Q: What does HSE06 give for a neutral W vacancy (next to 3 Ag and 9 Al) in W2AgCuAl8 (space group P312) (36-atom cell, from the pure elements) (remark: doubtful: it includes the strain energy of another functional's geometry)?
A: The defect formation enthalpy ΔH<sub>f</sub> is -0.04 eV.

Q: What does MACE-MPA-0 (machine-learned potential) give for a v<sub>In</sub><sup>0</sup> center in tetragonal Al<sub>2</sub>InN<sub>4</sub>Y (space group I-4, #82) (vs. pure elements, 40 atoms/cell)?
A: The defect formation enthalpy ΔH<sub>f</sub> is 3.65 eV.

Task: estimate the PET-OMat-S+D3(BJ) (machine-learned potential) result for a v<sub>Hf</sub><sup>0</sup> center in trigonal HfS<sub>6</sub>SnTi (space group P3m1, #156) (vs. pure elements, 36 atoms/cell).
Answer: defect formation enthalpy ΔH<sub>f</sub> 8.60 eV

Q: What does rev-vdW-DF2 give for an Al<sub>Nb</sub><sup>0</sup> center in tetragonal Al<sub>3</sub>Cu<sub>3</sub>NbTa (space group P4mm, #99) (vs. pure elements, 32 atoms/cell) (remark: doubtful: it includes the strain energy of another functional's geometry)?
A: The defect formation enthalpy ΔH<sub>f</sub> is -0.55 eV.

Task: estimate the PET-OMAD-S (machine-learned potential) result for a Zr<sub>Sn</sub><sup>0</sup> center (site 3 of 5) in rhombohedral Ni<sub>5</sub>ScSn<sub>5</sub>Zr<sub>4</sub> (space group R3m, #160) (vs. pure elements, 45 atoms/cell).
Answer: defect formation enthalpy ΔH<sub>f</sub> 2.91 eV

Task: estimate the HSE06 result for a neutral Mn-on-Zn antisite (6-fold site) in MnZn2WO6 (space group R3) (40-atom cell, from the pure elements) (remark: not the ground state).
Answer: defect formation enthalpy ΔH<sub>f</sub> -1.05 eV

Q: What does TM give for a neutral N vacancy (site 5 of 5) in Hf3Zr3CN5 (space group Pmm2) (24-atom cell, from the pure elements)?
A: The defect formation enthalpy ΔH<sub>f</sub> is 3.34 eV.

Task: estimate the r²SCAN result for a neutral La vacancy (next to 4 S, 1 Se and 4 Te) in a sheet of La2SeSTe4 (32-atom cell, from the pure elements) (remark: doubtful).
Answer: defect formation enthalpy ΔH<sub>f</sub> 7.23 eV

Task: estimate the MACE-MPA-0 (machine-learned potential) result for a Li<sub>i</sub><sup>0</sup> center in hexagonal AsAu<sub>2</sub>PSr<sub>2</sub> (space group P-6m2, #187) (vs. pure elements, 24 atoms/cell).
Answer: defect formation enthalpy ΔH<sub>f</sub> 1.02 eV

Task: estimate the r²SCAN result for a v<sub>Ge</sub><sup>0</sup> center (site 3 of 5) in monoclinic Ge<sub>5</sub>N<sub>8</sub>Si (space group Pm, #6) (vs. pure elements, 28 atoms/cell).
Answer: defect formation enthalpy ΔH<sub>f</sub> 9.18 eV

Q: What does r²SCAN give for a Pb<sub>i</sub><sup>0</sup> center in triclinic Pb<sub>3</sub>SSe<sub>2</sub> (space group P-1, #2) (vs. pure elements, 24 atoms/cell)?
A: The defect formation enthalpy ΔH<sub>f</sub> is 2.74 eV.

Task: estimate the PBEsol result for a v<sub>Tl</sub><sup>0</sup> center (10-fold site) in tetragonal Cl<sub>5</sub>CoTl<sub>3</sub> (space group I4/mcm, #140) (vs. pure elements, 36 atoms/cell) (remark: doubtful: it relaxed to a cell whose proportions differ from the given one's by over 8%).
Answer: defect formation enthalpy ΔH<sub>f</sub> 1.54 eV